DFT results

| Formula | Symmetry | System | Functional | Remark | Result |
|---|---|---|---|---|---|
| monoclinic YScGa2O6 | P21/c, no. 14 | (001) in-plane biaxial strain of -3% | DFT (PBEsol) | - | longest distance from O to its first shell of neighbours 2.223 Å; strain normal to the (001) plane 4.182 % |
| GeSi2O6 | C2 | +3% uniaxial strain along [100], other dimensions held | DFT-LDA | doubtful: it includes the strain energy of another functional's geometry | energy relative to the unstrained cell 10.03 meV/atom |
| hexagonal MoSeTe | P-6m2, no. 187 | (0001) in-plane biaxial strain of +0.5% | PBE+D3(BJ) | - | calculated smallest direct gap 0.637 eV |
| orthorhombic HfRuTiN3 | Imm2, no. 44 | - | DFT (r2SCAN) | - | density of states within about 0.2 eV of the Fermi level 0.351 states/eV per atom |
| rhombohedral AlGaO3 | R32, no. 155 | - | MACE-MPA-0 (machine-learned potential) | - | volume 9 Å³/atom |
| orthorhombic ordered In0.5Ga0.5 | Aem2, no. 39 | uniaxial ε_[001] = +2.4%, ε_⊥ = 0 | PBEsol+D3(BJ) | - | density of states within about 0.2 eV of the Fermi level 0.229 states/eV per atom |
| SiSn | Pm-3m | - | DFT-LDA | doubtful: it includes the strain energy of another functional's geometry | energy relative to the P2/c structure 171.4 meV/atom |
| trigonal In2PI | P3m1, no. 156 | external pressure of 3 GPa | PBE+D3(BJ) | - | volume 26 Å³/atom |